| Formula | Symmetry | Case | Theory | Remark | Result |
|---|---|---|---|---|---|
| NbMo$_2$CN$_2$ | Amm2 | - | SevenNet-0 (machine-learned potential) | - | volume 10.7 Å³ per atom |
| Co2MnIn | Fm-3m | - | LDA | - | ΔE$_f$ 0.10 eV atom⁻¹ |
| ScMo$_5$ | P4/mmm | - | PET-MAD-S 1.6 (machine-learned potential) | - | elastic stiffness coefficient c$_{44}$ 82.64 GPa; Voigt-Reuss-Hill Poisson ratio ν$_{VRH}$ 0.274; longitudinal acoustic velocity (polycrystalline average) 5.766 km s⁻¹; speed of sound (shear waves, polycrystal) 3.217 km s⁻¹; Debye temperature derived from elastic moduli 418.1 K |
| Be$_2$Cd$_2$HgS$_5$ | R3m | - | r2SCAN | - | volume 20.8 Å³ per atom |
| TaVMoRu | P4mm | +1% biaxial strain in the (100) plane | r2SCAN | - | density of electronic states g(E) within roughly 0.2 eV on either side of the Fermi level 0.387 states/eV per atom; Fermi velocity averaged over the Fermi surface 3.890 10⁵ m/s; E$_{strain}$ 4.816 meV atom⁻¹; average in-plane normal stress (+ tensile, − compressive) 4.975 GPa |
| NbRh3 | Pm-3m | -3% biaxial strain in the (110) plane | PBEsol | - | lowest zone-center optical phonon frequency (negative if imaginary) 142.1 1/cm |
| cubic CdMnIn2F6 | #225 | - | rev-vdW-DF2 | not the ground state | total magnetic moment per atom 0.50 μ_B/atom |
| Y$_2$TiNbSi$_2$ | P$\bar{4}$m2 | - | r2SCAN+D3(BJ)-ATM | - | ΔE$_f$ -0.75 eV atom⁻¹ |
| Ru$_4$NiPdAl$_4$ | Amm2 | -1.5% strain applied along the [001] axis | rev-vdW-DF2 | - | density of electronic states g(E) within roughly 0.2 eV on either side of the Fermi level 1.055 states/eV per atom |
| ZrVB$_4$ | Immm | - | PBEsol | - | incompressibility 263 GPa |
| CaPtSi$_3$ | I4mm | - | PBEsol | - | ρλ along the c-axis 19.11 10⁻¹⁶ Ω m² |
| TlInS | Cmcm | - | r2SCAN | without LO-TO splitting | top zone-centre optical mode 222 1/cm |